1. aq. reaction producing SiF(OH)$_{2}$(OOH) + SiH$_{3}$(OH) from H$_{2}$O$_{2}$ + SiF(OH)$_{2}$(OSiH$_{3}$), undissociated molecules at 1 mol/L in pure water, no explicit solvent: DLPNO-CCSD(T)/CBS//B3LYP-D4 plus ωB97M-V/SMD solvation (remark: checked against only a few measurements) ΔG of reaction (25 °C) 35.1 kJ/mol
2. clean RuAl(110) slab, C atom (bonded to H and 2 O, and to Ru of the surface) of intact adsorbed HCOOH, coverage 1.00 per nm²: RPBE ΔSCF on r2SCAN+rVV10 geometries (remark: its lab check passed, but had no case like this; at best metastable, as a reacted form is lower) BE(C 1s) relative to the Fermi edge with single-line experimental calibration 286.56 eV
3. Si(110), with one H on each top Si atom, after replacing 2.4 H per nm² by Cl, removal of one surface atom as SiCl(g), 1.25 nm² cell: r2SCAN+rVV10 (remark: not checked against measurements; an upper bound) ΔE$_{rem}$ (minimum over sites found, any ligands supplied by the surface) 5.72 eV
4. dried amorphous SiO2, with strained, exposed Si and 1.4 free OH per nm², N atom (bonded to 2 C and Si, and to Si of the surface) of intact adsorbed SiMe2(NMe2)2, coverage 0.69 per nm²: r2SCAN ΔSCF on r2SCAN+rVV10 geometries (remark: not checked against measurements; one small patch, and a learned potential made the glass; the surface is metastable, as it has a lower form) N 1s core-level shift with respect to N bound to 2 C and Si in gaseous bis(dimethylamino)dimethylsilane 2.41 eV, initial-state N 1s binding-energy shift vs. N bound to 2 C and Si in gas-phase bis(dimethylamino)dimethylsilane 3.46 eV, final-state contribution to the N 1s binding-energy shift relative to N bonded to 2 C and Si in gas-phase SiMe2(NMe2)2 -1.05 eV
5. interstitial C at an asymmetric Σ33 GB in bcc Mo, 33.6° ($\bar{2}$ $\bar{1}$3 5)/($\bar{3}$ $\bar{3}$ 2), site ranked 64 of 76 from the most stable by a learned potential, 0.72 solute atoms per nm²: RPBE (remark: not checked against measurements) segregation energy relative to the most stable bulk Mo site (negative = bound) -0.21 eV
6. 4H-SiC, Mo$_\text{C}$ center, 4H polytype, hexagonal (h) C site, charge +2, Mo relaxed off the site, like an interstitial beside a vacancy: DFT-HSE06 (remark: from a small supercell, whose images affect the defect strongly) Mo–C distance (3rd to 4th nearest C among the neighbors of Mo and of its initial site) 2.38 Å, Mo–C bond-stretching force constant (3rd to 4th closest C atoms among the neighbours of Mo and of its original site) 4.7 eV/Å², Mo–Si distance (4th to 5th nearest Si among the neighbors of Mo and of its initial site) 2.43 Å, Mo–Si bond-stretching force constant (4th to 5th closest Si atoms among the neighbours of Mo and of its original site) 8.5 eV/Å², Mo–Si distance (6th nearest Si among the neighbors of Mo and of its original site) 3.33 Å, longitudinal spring constant between molybdenum and its 6th nearest silicon atom among the neighbors of its relaxed and initial positions -2.8 eV/Å²
7. NiSi (Pnma), Na diffusing by the vacancy mechanism, on Si's site, paired with a vacancy of Si, axes b < a < c: DFT-r2SCAN Bader charge on Na at the saddle point 0.75 e, μ(Na) at the transition state 0.0 Bohr magnetons, saddle-point relaxation volume 4.2 Å3, minimum Na-Ni distance at the transition state 2.38 Å, minimum Na-Si distance at the transition state 2.65 Å
8. coordination of the CN⁻ anion to [Fe(CN)$_{2}$(H$_{2}$O)$_{4}$]⁺ in water to yield neutral [Fe(CN)$_{3}$(H$_{2}$O)$_{3}$] and release one H$_{2}$O, ligand, in any protonation state: cyanide: PBE0-D3(BJ)/SMD//B3LYP-D4 with 12 explicit outer waters (remark: the same calculation in ωB97M-V/SMD missed its lab check; the method's mean absolute error on like measurements is 2.2 log units) common logarithm of the equilibrium binding constant at 25 °C 7.9
9. gas-phase reaction Si(tBu)4 → SiH(tBu)3 + Me2C=CH2: transition-state theory on r2SCAN-D4//PBE0-D3(BJ) (remark: not checked against measurements) log10[k∞(200 °C)/s⁻¹] -24.8, log10[k∞(300 °C)/s⁻¹] -17.9, log10[k∞(400 °C)/s⁻¹] -13.0
10. hydroxylated α-Al2O3(0001), with 15.3 bridging OH per nm², band of the rock of CH3 bonded to C (the higher in wavenumber of 2 such; 3 modes per cell) at the reacting site after the step O-H* + Hf(MeCp)2Me(OMe) → O-Hf(MeCp)2(OMe)* + CH4, 1.4 nm² cell: DFT-PBEsol (remark: not checked against measurements; the product may have lower forms; rough, from few k-points) infrared intensity per cell, sum of the two in-plane polarizations 17 km/mol
11. reaction Ru(C2H5)Cp(CO)2(g) + (CH3)3CNH2(g) → Ru(s) + 5 C2H4(g) + HCN(g) + 2 CO(g): CCSD(T) with measured sublimation enthalpies enthalpy change of the reaction at 298 K 5.29 eV
12. amorphous Hf2Si2O5N2, reaction Hf-O + HF → Hf-F + H-O of one molecule with one Hf-O bond, at one 1.89 Å bond picked as typical, with the attacked Hf bonded to 3 O and 2 N, and the leaving O to 1 Si and 1 Hf at an angle of 157° to the bond: transition-state theory on r2SCAN+rVV10 (remark: not checked against measurements; a learned potential made the glass; the attacked bond doesn't fully break; no tunnelling or back reaction) log10(A/s⁻¹) at 25 °C (ZPE term included in A) 12.2, log10(A/s⁻¹) at 400 °C (ZPE term included in A) 12.4, log10(A/s⁻¹) at 900 °C (ZPE term included in A) 12.4
13. the gas-phase dissociative electron attachment e⁻ + SeOF → SeO⁻ + F: ωB97M-V//ωB97X-D3(BJ) (remark: not checked against measurements) thermochemical threshold at 0 K 1.98 eV
14. the gas-phase dissociative ionization e⁻ + SiH3O → Si(O)H2⁺ + H + 2 e⁻, parent molecule: siloxy radical: B2GP-PLYP-D3(BJ)//ωB97X-D3(BJ) (remark: not checked against measurements) thermochemical threshold at 0 K 11.68 eV
15. Co-doped polar orthorhombic Hf$_{0.5}$Zr$_{0.5}$O$_{2}$ (Pca2₁) with Co on 3.12% of cation sites and charge-compensating vacancies on 1.56% of O sites, stress-free, one quasi-random Zr16Hf15CoO63 cell, uniform polarization reversal through the tetragonal structure: DFT-r2SCAN (remark: the same calculation in r2SCAN+rVV10 missed its lab check; real films switch at far lower fields) E$_{c}$,int from the path's maximum slope, forward direction 11.3 MV/cm, intrinsic coercive field for backward switching, from the steepest slope of the energy path 10.3 MV/cm
16. surface step RhH(CO)$_{4}$* + O* → RhH(CO)$_{3}$* + CO$_{2}$* on the (111) face of rhodium: harmonic transition-state theory on optB88-vdW//rev-vdW-DF2 (remark: the same calculation in rev-vdW-DF2 missed its lab check on barriers; the barrier may be far too high, as the path may not begin at the reactant's lowest pose; only an estimate, as no saddle converged) common logarithm of the rate constant of the back reaction in s⁻¹ per site, at 300 °C and unit coverages -1.6